Calculated properties

| formula | case | functional | result |
|---|---|---|---|
| transition state in the aqueous cleavage of the Sn-O bond of SnF3-OSi(OH)3 (a cluster model of a silicate of Sn) by OH⁻ | 3 further explicit waters, etchant at 1 mol/L, hydrolysis; at this point: Sn-O breaks | B3LYP-D4/C-PCM | Sn–O(leaving group) distance 3.465 Å; unsigned wavenumber of the imaginary mode 52 1/cm |
| SnO2 model cluster Sn(OH)F2-OSn(OH)3 at the second transition state of its tin–oxygen bond scission by HF in aqueous medium | 3 further explicit waters, etchant at 1 mol/L, a path on which the metal first binds the new group; at this point: Sn-O breaks | B3LYP-D4/C-PCM | Sn–O(leaving group) distance 3.259 Å; unsigned wavenumber of the imaginary mode 54 1/cm |
| third transition state in the aqueous cleavage of the Sn-O bond of Sn(CH3)(OH)2-OSn(OH)2CH3 (a cluster model of a tin-oxo resist) by HF2⁻ | 3 further explicit waters, etchant at 1 mol/L, a path on which the metal first binds the new group; at this point: Sn-O breaks | B3LYP-D4/C-PCM | Sn–O(leaving group) distance 2.855 Å; unsigned wavenumber of the imaginary mode 66 1/cm |
| intermediate for Sn-O bond breaking in SnO2 wet etching by aqueous F⁻ (cluster model Sn(OH)3-OSn(OH)3) | 6 further explicit waters, etchant at 1 mol/L, a path on which the metal first binds the new group; at this point: with the bond whole and a new group other than water on the metal | B3LYP-D4/C-PCM | Sn–O(leaving group) distance 2.124 Å; internuclear separation R(Sn–F) of the new bond 2.050 Å; bond angle between the newly attached and departing groups 85 ° |